[MACE-MPA-0 (machine-learned potential)] NaAlGe [#129], (100) surface, film thickness 10.5 Å: γ_surf = 0.63 J m-2